Calculated properties

1. HgMgS$_3$Zn (space group Imm2, #44): HSE06 calculated smallest direct gap 2.276 eV
2. B19 IrW (space group Pmma, #51): optB88-vdW bulk modulus 334 GPa
3. ordered WReS$_{2.5}$Te$_{1.5}$ (space group P3m1, #156), (0001) biaxial strain, ε = -2%: LDA density of states within about 0.4 eV of the Fermi level 0.317 states/eV per atom
4. CaGeHg (space group P6$_3$mc, #186): r2SCAN reflectance at 589 nm 59.51 %, refractive index at 589 nm 5.451, extinction coefficient at 589 nm 3.498, refractive index at 193 nm 0.992, extinction coefficient at 193 nm 1.865